Relaxed structures from a DFT study of Al(CH3)3 adsorbed on Al-terminated Ni2Al3(10-11)

They can include metastable forms and reference structures, such as a clean host or a free molecule. Learned potentials proposed many of the starting structures, and made any amorphous part.

A slab (Al61C3H9Ni30), relaxed in rev-vdW-DF2 with the first 50 atoms held:
103
Lattice="11.7163 0 0 -5.5533 10.3166 0 0 0 27.5" pbc="T T F"
Al 5.361 1.13 6
Al 1.908 3.193 6
Al -1.546 5.256 6
Al 6.716 7.32 6
Al 3.262 9.383 6
Al 2.685 0.572 6.108
Al 8.154 1.882 6.054
Al -0.769 2.635 6.108
Al 4.7 3.946 6.054
Al 7.493 4.698 6.108
Al 1.246 6.009 6.054
Al 4.039 6.762 6.108
Al -2.208 8.072 6.054
Al 0.585 8.825 6.108
Al 6.055 10.136 6.054
Ni 9.837 0.777 7.418
Ni 6.383 2.841 7.418
Ni 2.929 4.904 7.418
Ni -0.524 6.967 7.418
Ni -3.978 9.031 7.418
Ni 7.162 0.221 7.528
Ni 3.708 2.284 7.528
Ni 0.254 4.348 7.528
Ni -3.2 6.411 7.528
Ni 5.063 8.474 7.528
Al 2.598 0.427 8.839
Al -0.856 2.49 8.839
Al 7.407 4.553 8.839
Al 3.953 6.617 8.839
Al 0.499 8.68 8.839
Al 5.391 1.179 8.892
Al 8.184 1.932 8.946
Al 1.937 3.243 8.892
Al 4.73 3.995 8.946
Al -1.517 5.306 8.892
Al 1.276 6.059 8.946
Al 6.746 7.369 8.892
Al -2.178 8.122 8.946
Al 3.292 9.433 8.892
Al 6.085 10.185 8.946
Ni 7.074 0.074 10.257
Ni 3.62 2.138 10.257
Ni 0.166 4.201 10.257
Ni -3.287 6.264 10.257
Ni 4.975 8.328 10.257
Ni 0.945 1.582 10.366
Ni 9.207 3.645 10.366
Ni 5.753 5.708 10.366
Ni 2.299 7.771 10.366
Ni -1.155 9.835 10.366
Al 8.112 1.806 11.644
Al 1.199 5.935 11.643
Al -2.257 7.999 11.633
Al 6.013 10.057 11.635
Al 5.455 1.215 11.738
Al -0.842 2.499 11.716
Al 1.938 3.315 11.74
Al 4.633 3.832 11.717
Al 7.43 4.566 11.705
Al 3.952 6.641 11.704
Al 6.773 7.416 11.741
Al 0.5 8.697 11.716
Al 2.643 0.501 11.786
Al -1.496 5.345 11.782
Al 3.316 9.47 11.782
Ni 5.67 5.569 13.126
Ni 0.869 1.364 13.235
Ni 6.399 2.961 13.25
Ni 9.111 3.439 13.23
Ni 2.163 7.588 13.229
Ni -3.939 9.099 13.209
Ni -1.311 9.664 13.241
Ni 9.859 0.878 13.283
Ni 3.029 4.972 13.255
Ni -0.445 7.033 13.281
Al 5.063 1.319 14.37
Al 7.86 1.561 14.391
Al -0.608 2.743 14.429
Al 2.216 3.014 14.372
Al 1.103 5.597 14.388
Al 6.708 7.308 14.434
Al -2.375 7.757 14.374
Al 0.606 9.017 14.43
Al 5.86 9.841 14.38
Al 7.544 4.759 14.464
Al -1.54 5.222 14.492
Al 4.067 6.837 14.463
Al 3.229 9.372 14.491
Al 2.555 0.347 14.847
Al 4.771 4.066 14.785
C -3.296 10.21 16.785
H -3.358 9.116 16.919
Al 4.141 2.905 16.957
H 1.295 0.312 17.132
H 1.753 3.966 17.379
H 3.036 0.261 17.468
H 5.365 0.636 17.564
H 6.484 2.006 17.658
C 5.445 1.696 17.855
C 2.49 3.381 17.95
H 1.981 2.491 18.352
H 2.798 3.999 18.813
H 5.277 1.744 18.945

A slab (Al61C3H9Ni30), relaxed in rev-vdW-DF2 with the first 50 atoms held:
103
Lattice="11.7163 0 0 -5.5533 10.3166 0 0 0 27.5" pbc="T T F"
Al 5.361 1.13 6
Al 1.908 3.193 6
Al -1.546 5.256 6
Al 6.716 7.32 6
Al 3.262 9.383 6
Al 2.685 0.572 6.108
Al 8.154 1.882 6.054
Al -0.769 2.635 6.108
Al 4.7 3.946 6.054
Al 7.493 4.698 6.108
Al 1.246 6.009 6.054
Al 4.039 6.762 6.108
Al -2.208 8.072 6.054
Al 0.585 8.825 6.108
Al 6.055 10.136 6.054
Ni 9.837 0.777 7.418
Ni 6.383 2.841 7.418
Ni 2.929 4.904 7.418
Ni -0.524 6.967 7.418
Ni -3.978 9.031 7.418
Ni 7.162 0.221 7.528
Ni 3.708 2.284 7.528
Ni 0.254 4.348 7.528
Ni -3.2 6.411 7.528
Ni 5.063 8.474 7.528
Al 2.598 0.427 8.839
Al -0.856 2.49 8.839
Al 7.407 4.553 8.839
Al 3.953 6.617 8.839
Al 0.499 8.68 8.839
Al 5.391 1.179 8.892
Al 8.184 1.932 8.946
Al 1.937 3.243 8.892
Al 4.73 3.995 8.946
Al -1.517 5.306 8.892
Al 1.276 6.059 8.946
Al 6.746 7.369 8.892
Al -2.178 8.122 8.946
Al 3.292 9.433 8.892
Al 6.085 10.185 8.946
Ni 7.074 0.074 10.257
Ni 3.62 2.138 10.257
Ni 0.166 4.201 10.257
Ni -3.287 6.264 10.257
Ni 4.975 8.328 10.257
Ni 0.945 1.582 10.366
Ni 9.207 3.645 10.366
Ni 5.753 5.708 10.366
Ni 2.299 7.771 10.366
Ni -1.155 9.835 10.366
Al 4.652 3.862 11.647
Al 1.19 5.928 11.638
Al -2.251 7.987 11.639
Al 6.004 10.053 11.648
Al 2.615 0.448 11.71
Al 5.416 1.24 11.737
Al 8.095 1.783 11.696
Al -0.852 2.499 11.706
Al 7.412 4.559 11.701
Al 3.965 6.641 11.709
Al 0.527 8.728 11.744
Al 3.331 9.482 11.737
Al 1.959 3.285 11.773
Al -1.5 5.336 11.774
Al 6.774 7.409 11.772
Ni 0.85 1.401 13.188
Ni 9.098 3.463 13.207
Ni 5.637 5.54 13.186
Ni 2.182 7.587 13.187
Ni -1.256 9.644 13.2
Ni 9.85 0.884 13.299
Ni 6.475 2.908 13.298
Ni 2.991 4.984 13.27
Ni -0.486 7.031 13.259
Ni -3.936 9.126 13.272
Al 5.418 1.081 14.401
Al -0.693 2.717 14.443
Al 4.566 3.66 14.413
Al 7.534 4.822 14.432
Al 1.086 5.72 14.415
Al -2.392 7.785 14.411
Al 3.196 9.395 14.402
Al 5.871 9.892 14.418
Al 2.752 0.644 14.459
Al 1.933 3.161 14.481
Al -1.555 5.232 14.484
Al 4.064 6.843 14.461
Al 6.664 7.336 14.479
Al 0.575 8.792 14.54
Al 8.093 1.775 14.71
H 8.327 3.092 16.646
Al 7.103 0.086 16.72
C 8.306 2.001 16.827
H 9.316 1.695 17.135
H 3.86 9.22 17.331
H 4.88 1.405 17.367
C 5.433 0.52 17.721
H 7.649 1.95 17.717
C 2.84 9.28 17.741
H -0.821 9.986 17.691
H 2.462 8.248 17.826
H 5.697 0.695 18.78
H 2.916 9.695 18.763

A slab (Al61C3H9Ni30), relaxed in rev-vdW-DF2 with the first 50 atoms held:
103
Lattice="11.7163 0 0 -5.5533 10.3166 0 0 0 27.5" pbc="T T F"
Al 5.361 1.13 6
Al 1.908 3.193 6
Al -1.546 5.256 6
Al 6.716 7.32 6
Al 3.262 9.383 6
Al 2.685 0.572 6.108
Al 8.154 1.882 6.054
Al -0.769 2.635 6.108
Al 4.7 3.946 6.054
Al 7.493 4.698 6.108
Al 1.246 6.009 6.054
Al 4.039 6.762 6.108
Al -2.208 8.072 6.054
Al 0.585 8.825 6.108
Al 6.055 10.136 6.054
Ni 9.837 0.777 7.418
Ni 6.383 2.841 7.418
Ni 2.929 4.904 7.418
Ni -0.524 6.967 7.418
Ni -3.978 9.031 7.418
Ni 7.162 0.221 7.528
Ni 3.708 2.284 7.528
Ni 0.254 4.348 7.528
Ni -3.2 6.411 7.528
Ni 5.063 8.474 7.528
Al 2.598 0.427 8.839
Al -0.856 2.49 8.839
Al 7.407 4.553 8.839
Al 3.953 6.617 8.839
Al 0.499 8.68 8.839
Al 5.391 1.179 8.892
Al 8.184 1.932 8.946
Al 1.937 3.243 8.892
Al 4.73 3.995 8.946
Al -1.517 5.306 8.892
Al 1.276 6.059 8.946
Al 6.746 7.369 8.892
Al -2.178 8.122 8.946
Al 3.292 9.433 8.892
Al 6.085 10.185 8.946
Ni 7.074 0.074 10.257
Ni 3.62 2.138 10.257
Ni 0.166 4.201 10.257
Ni -3.287 6.264 10.257
Ni 4.975 8.328 10.257
Ni 0.945 1.582 10.366
Ni 9.207 3.645 10.366
Ni 5.753 5.708 10.366
Ni 2.299 7.771 10.366
Ni -1.155 9.835 10.366
Al 8.114 1.796 11.641
Al 4.644 3.852 11.636
Al 1.189 5.933 11.641
Al 2.602 0.433 11.684
Al -0.851 2.5 11.706
Al 7.425 4.575 11.713
Al 3.963 6.643 11.713
Al 6.778 7.424 11.742
Al -2.271 7.976 11.691
Al 0.506 8.689 11.706
Al 6.001 10.034 11.691
Al 5.414 1.212 11.776
Al 1.955 3.279 11.776
Al -1.482 5.345 11.777
Al 3.31 9.482 11.777
Ni 0.834 1.418 13.179
Ni 9.086 3.468 13.184
Ni 5.629 5.5 13.157
Ni 2.202 7.581 13.184
Ni -3.92 9.128 13.226
Ni -1.246 9.659 13.179
Ni 9.963 0.845 13.324
Ni 6.445 2.9 13.27
Ni 2.953 4.986 13.27
Ni -0.525 7.11 13.324
Al 2.738 0.661 14.402
Al 8.017 1.546 14.397
Al -0.73 2.796 14.438
Al 4.534 3.666 14.407
Al 1.016 5.728 14.397
Al 6.687 7.271 14.389
Al 0.708 8.936 14.438
Al 5.36 1.106 14.484
Al 1.887 3.181 14.484
Al 7.479 4.721 14.489
Al -1.693 5.349 14.458
Al 4.067 6.76 14.489
Al 3.413 9.298 14.458
Al -2.367 8.016 14.687
Al 6.081 9.968 14.687
H -0.008 0.915 16.492
H -1.288 8.682 16.492
Al 7.254 8.22 16.677
C -2.297 8.398 16.861
C -5.332 10.21 16.862
H 1.089 0.114 17.514
H -2.138 7.515 17.499
H -2.517 9.266 17.513
H 5.532 9.931 17.501
C 6.814 7.48 18.453
H 7.241 6.471 18.569
H 5.723 7.392 18.578
H 7.198 8.104 19.277

A slab (Al61C3H9Ni30), relaxed in rev-vdW-DF2 with the first 50 atoms held:
103
Lattice="11.7163 0 0 -5.5533 10.3166 0 0 0 27.5" pbc="T T F"
Al 5.361 1.13 6
Al 1.908 3.193 6
Al -1.546 5.256 6
Al 6.716 7.32 6
Al 3.262 9.383 6
Al 2.685 0.572 6.108
Al 8.154 1.882 6.054
Al -0.769 2.635 6.108
Al 4.7 3.946 6.054
Al 7.493 4.698 6.108
Al 1.246 6.009 6.054
Al 4.039 6.762 6.108
Al -2.208 8.072 6.054
Al 0.585 8.825 6.108
Al 6.055 10.136 6.054
Ni 9.837 0.777 7.418
Ni 6.383 2.841 7.418
Ni 2.929 4.904 7.418
Ni -0.524 6.967 7.418
Ni -3.978 9.031 7.418
Ni 7.162 0.221 7.528
Ni 3.708 2.284 7.528
Ni 0.254 4.348 7.528
Ni -3.2 6.411 7.528
Ni 5.063 8.474 7.528
Al 2.598 0.427 8.839
Al -0.856 2.49 8.839
Al 7.407 4.553 8.839
Al 3.953 6.617 8.839
Al 0.499 8.68 8.839
Al 5.391 1.179 8.892
Al 8.184 1.932 8.946
Al 1.937 3.243 8.892
Al 4.73 3.995 8.946
Al -1.517 5.306 8.892
Al 1.276 6.059 8.946
Al 6.746 7.369 8.892
Al -2.178 8.122 8.946
Al 3.292 9.433 8.892
Al 6.085 10.185 8.946
Ni 7.074 0.074 10.257
Ni 3.62 2.138 10.257
Ni 0.166 4.201 10.257
Ni -3.287 6.264 10.257
Ni 4.975 8.328 10.257
Ni 0.945 1.582 10.366
Ni 9.207 3.645 10.366
Ni 5.753 5.708 10.366
Ni 2.299 7.771 10.366
Ni -1.155 9.835 10.366
Al 8.108 1.796 11.644
Al 4.647 3.874 11.629
Al 1.204 5.914 11.642
Al -2.256 7.992 11.637
Al 2.597 0.439 11.703
Al -0.836 2.509 11.719
Al 7.41 4.586 11.713
Al 6.8 7.42 11.721
Al 0.521 8.706 11.72
Al 5.998 10.049 11.682
Al 5.41 1.224 11.765
Al 1.961 3.273 11.788
Al -1.493 5.344 11.761
Al 3.982 6.66 11.753
Al 3.318 9.484 11.753
Ni 0.822 1.38 13.248
Ni 6.448 2.913 13.248
Ni 9.097 3.488 13.158
Ni 5.606 5.507 13.22
Ni -0.502 7.038 13.25
Ni 2.188 7.563 13.188
Ni -1.252 9.647 13.177
Ni 9.908 0.859 13.264
Ni 2.98 4.993 13.287
Ni -3.945 9.151 13.27
Al 2.796 0.695 14.428
Al 8.063 1.7 14.444
Al 4.499 3.558 14.361
Al 1.068 5.751 14.418
Al 6.684 7.318 14.356
Al -2.398 7.815 14.406
Al 3.148 9.415 14.4
Al 5.466 1.042 14.456
Al -0.773 2.691 14.487
Al 1.849 3.194 14.498
Al 7.51 4.771 14.464
Al -1.583 5.243 14.469
Al 0.58 8.794 14.496
Al 4.05 6.832 14.633
Al 5.863 9.86 14.63
H 4.591 5.57 16.465
H -4.664 10.164 16.456
Al 4.26 8.755 16.609
C 4.24 6.561 16.81
C 6.094 9.816 16.891
H 3.304 6.403 17.367
H 11.278 0.336 17.505
H 5.032 6.818 17.545
H 6.445 9.012 17.567
C 3.341 9.185 18.304
H 2.352 8.702 18.35
H 3.181 10.271 18.391
H 3.917 8.861 19.188

A slab (Al61C3H9Ni30), relaxed in rev-vdW-DF2 with the first 50 atoms held:
103
Lattice="11.7163 0 0 -5.5533 10.3166 0 0 0 27.5" pbc="T T F"
Al 5.361 1.13 6
Al 1.908 3.193 6
Al -1.546 5.256 6
Al 6.716 7.32 6
Al 3.262 9.383 6
Al 2.685 0.572 6.108
Al 8.154 1.882 6.054
Al -0.769 2.635 6.108
Al 4.7 3.946 6.054
Al 7.493 4.698 6.108
Al 1.246 6.009 6.054
Al 4.039 6.762 6.108
Al -2.208 8.072 6.054
Al 0.585 8.825 6.108
Al 6.055 10.136 6.054
Ni 9.837 0.777 7.418
Ni 6.383 2.841 7.418
Ni 2.929 4.904 7.418
Ni -0.524 6.967 7.418
Ni -3.978 9.031 7.418
Ni 7.162 0.221 7.528
Ni 3.708 2.284 7.528
Ni 0.254 4.348 7.528
Ni -3.2 6.411 7.528
Ni 5.063 8.474 7.528
Al 2.598 0.427 8.839
Al -0.856 2.49 8.839
Al 7.407 4.553 8.839
Al 3.953 6.617 8.839
Al 0.499 8.68 8.839
Al 5.391 1.179 8.892
Al 8.184 1.932 8.946
Al 1.937 3.243 8.892
Al 4.73 3.995 8.946
Al -1.517 5.306 8.892
Al 1.276 6.059 8.946
Al 6.746 7.369 8.892
Al -2.178 8.122 8.946
Al 3.292 9.433 8.892
Al 6.085 10.185 8.946
Ni 7.074 0.074 10.257
Ni 3.62 2.138 10.257
Ni 0.166 4.201 10.257
Ni -3.287 6.264 10.257
Ni 4.975 8.328 10.257
Ni 0.945 1.582 10.366
Ni 9.207 3.645 10.366
Ni 5.753 5.708 10.366
Ni 2.299 7.771 10.366
Ni -1.155 9.835 10.366
Al 8.096 1.795 11.636
Al 4.672 3.876 11.623
Al -2.251 7.982 11.646
Al 5.999 10.06 11.628
Al 2.598 0.439 11.691
Al -0.829 2.525 11.723
Al 7.422 4.61 11.734
Al -1.489 5.355 11.733
Al 1.203 5.913 11.705
Al 6.778 7.426 11.739
Al 0.527 8.701 11.725
Al 3.312 9.478 11.749
Al 5.409 1.213 11.764
Al 1.987 3.291 11.765
Al 3.956 6.624 11.755
Ni 9.086 3.473 13.139
Ni 9.88 0.869 13.246
Ni 0.795 1.357 13.216
Ni 6.437 2.903 13.229
Ni 5.623 5.506 13.236
Ni 2.195 7.579 13.246
Ni -1.257 9.664 13.158
Ni -0.482 7.03 13.258
Ni -3.906 9.129 13.261
Ni 2.962 5.039 13.538
Al 4.467 3.455 14.306
Al 2.79 0.732 14.407
Al 8.04 1.703 14.444
Al 1.741 3.179 14.411
Al -1.638 5.25 14.402
Al 6.851 7.233 14.402
Al -2.306 7.877 14.446
Al 3.137 9.455 14.421
Al 5.802 9.706 14.356
Al 5.456 1.031 14.468
Al -0.805 2.698 14.495
Al 7.483 4.671 14.52
Al 4.191 6.99 14.531
Al 0.569 8.826 14.495
Al 0.997 5.847 14.633
Al 3.022 5.197 16.161
H 4.445 7.817 16.681
H 0.089 5.948 16.755
C 1.18 6.085 16.846
C 4.258 6.744 16.838
H 5.222 6.272 17.085
H 1.364 7.14 17.096
H 4.495 3.313 17.273
H 2.778 2.959 17.491
C 3.513 3.779 17.464
H 1.403 5.473 17.742
H 3.633 6.734 17.752
H 3.563 4.23 18.472
